Computed values

crystal  symmetry  theory  result
TiPd7Cu4  #164  r2SCAN meta-GGA  interband ε2 (3 eV) 12; interband ε2 (5 eV) 6.1
Hf2PdZn3  #191  r2SCAN meta-GGA  interband ε2 (0.5 eV) 66; interband ε2 (0.75 eV) 46; interband ε2 (1 eV) 27; interband ε2 (1.25 eV) 23; interband ε2 (1.5 eV) 24; interband ε2 (2 eV) 17
ZrTi3Sb2P2  #156  r2SCAN meta-GGA  interband ε2 (0.5 eV) 57; interband ε2 (0.75 eV) 43; interband ε2 (1 eV) 35; interband ε2 (1.25 eV) 26; interband ε2 (1.5 eV) 21; interband ε2 (2 eV) 16
Mg5Zn2Ga5  #12  r2SCAN meta-GGA  interband ε2 (0.5 eV) 142; interband ε2 (0.75 eV) 74; interband ε2 (1 eV) 50; interband ε2 (1.25 eV) 34; interband ε2 (1.5 eV) 31; interband ε2 (2 eV) 27
Sc4Au5In  #123  r2SCAN meta-GGA  interband ε2 (3 eV) 9.5; interband ε2 (5 eV) 8.6
Sr2Rh2Al  #15  r2SCAN meta-GGA  interband ε2 (3 eV) 9.8; interband ε2 (5 eV) 4.2
CaAu3Ge  #107  r2SCAN meta-GGA  interband ε2 (0.5 eV) 32; interband ε2 (0.75 eV) 17; interband ε2 (1 eV) 18; interband ε2 (1.25 eV) 23; interband ε2 (1.5 eV) 22; interband ε2 (2 eV) 16
TaFeIrPt  #47  r2SCAN meta-GGA  interband ε2 (3 eV) 25; interband ε2 (5 eV) 10
PdIn6Sn2  #38  r2SCAN meta-GGA  interband ε2 (3 eV) 8.7; interband ε2 (5 eV) 3.0
MgMnCu4Ga2  #123  r2SCAN meta-GGA  interband ε2 (3 eV) 17; interband ε2 (5 eV) 7.0
TiNi3Pt4  #139  r2SCAN meta-GGA  interband ε2 (0.5 eV) 84; interband ε2 (0.75 eV) 78; interband ε2 (1 eV) 66; interband ε2 (1.25 eV) 48; interband ε2 (1.5 eV) 40; interband ε2 (2 eV) 31
Sr3Pd4Zn4  #217  r2SCAN meta-GGA  interband ε2 (0.5 eV) 88; interband ε2 (0.75 eV) 40; interband ε2 (1 eV) 21; interband ε2 (1.25 eV) 35; interband ε2 (1.5 eV) 19; interband ε2 (2 eV) 9.0
Ca2Ag4InAl3  #115  r2SCAN meta-GGA  interband ε2 (3 eV) 4.8; interband ε2 (5 eV) 4.8
Cs2RbPa2O7  #139  r2SCAN meta-GGA  interband ε2 (0.5 eV) 12; interband ε2 (0.75 eV) 3.6; interband ε2 (1 eV) 1.9; interband ε2 (1.25 eV) 0.76; interband ε2 (1.5 eV) 1.1; interband ε2 (2 eV) 0.85
Li2Mg2NiIrSn2  #115  r2SCAN meta-GGA  interband ε2 (3 eV) 11; interband ε2 (5 eV) 8.2
Sc6SbAs5  #12  r2SCAN meta-GGA  interband ε2 (3 eV) 13; interband ε2 (5 eV) 7.6